Computed values

antiparallel bilayer of CdI₂-type ZnCl₂ on HfS₂ with AbC BaC stacking, stacking sequence read from the bottom up, capital letters denote anions, lattice-matched by strain
functional: r²SCAN+rVV10
remark: not checked against measurements
total energy relative to the AbC AcB stacking: 7.43 meV per unit cell
perpendicular distance between facing atomic planes of neighbouring layers: 3.130 angstrom
electrostatic potential of the top vacuum region relative to the bottom one: 51.9 mV
interlayer C-mode frequency (rigid-layer approximation): 14.3 cm^-1
rigid-layer breathing mode frequency: 33.4 cm^-1
net number of electrons transferred per unit area from the lower layer to the upper layer: -1.29 ×10¹² cm⁻²